| Compound | Symmetry | Case | Method | Remark | Result |
|---|---|---|---|---|---|
| Hf2ZrCN | R3m | - | TPSS | - | volume 15 Å³ per atom |
| hexagonal K<sub>5</sub>CuSe<sub>3</sub> | P-62m | - | PBEsol | doubtful | hole mass (harmonic mean over directions) 6.692 m_e |
| Mg3Cu5 | C222 | -2% uniaxial strain along [001] | PET-MAD-S 1.6 (machine-learned potential) | - | volume 14 Å³ per atom |
| monoclinic SnGe<sub>3</sub>Si<sub>2</sub>N<sub>8</sub> | Pm | +0.75% uniaxial strain along [100] | PBE | - | hole mass (harmonic mean over directions) 1.855 m_e; energy relative to the unstrained cell 0.240 meV/atom; uniaxial stress, positive in tension 1.060 GPa |
| tetragonal Pb<sub>2</sub>AlNbO<sub>6</sub> | P4/mmm | -1% biaxial strain in the (001) plane | PBE | - | volume 12 Å³ per atom |
| tetragonal WPdGe | P4/nmm | - | r2SCAN | - | formation energy 0.1 eV per atom |
| tetragonal La<sub>2</sub>ZnTi<sub>3</sub>O<sub>10</sub> | I-4m2 | at 12 GPa | PET-OMat-S (machine-learned potential) | - | volume 12 Å³ per atom |
| tetragonal Li<sub>2</sub>HgI<sub>4</sub> | I-4 | - | r2SCAN | - | formation energy -1.1 eV per atom |